Simulation summary

r2SCAN predicts that Ca2RhAu in P4/mmm has a 450 nm reflectance of 54 %, a 550 nm reflectance of 62 %, a 633 nm reflectance of 66 % and a 650 nm reflectance of 67 %.

r2SCAN predicts that NbPd2Pt3 in P21/m has a 450 nm reflectance of 62 %, a 550 nm reflectance of 64 %, a 633 nm reflectance of 64 % and a 650 nm reflectance of 64 %.

r2SCAN+rVV10 gives HfVSe4 in C2/m a shortest V–Se bond length of 2.54 Å and a shortest Hf–Se bond length of 2.63 Å.

r2SCAN predicts that rhombohedral AlGa₂Ag in R3m has a real part ε_1 of the complex permittivity for 633 nm light of -40 and an imaginary part of the dielectric function at 633 nm of 27.